| compound | case | theory | remark | In 3d core-level binding energy shift relative to the In average in the defect-free film [eV] |
|---|---|---|---|---|
| a-InGaZnO₄ (cooling rate 3 K/ps) | In atom (neighbours O at 2.05, 2.09, 2.13 and 2.26 Å; nearest metal Ga at 3.19 Å; 2.76 Å from the defect) at an O vacancy (charge +2; the missing O was bonded to 1 In and 2 Ga; nearest metals Ga at 2.4 Å, Zn at 2.7 Å, Ga at 2.7 Å, In at 2.8 Å and Zn at 2.8 Å) | HSE06 ΔSCF on r2SCAN geometries | not checked against measurements; a learned potential made the glass; without the cell's charged background, about 0.2 eV higher per unit of positive charge | 1.03 |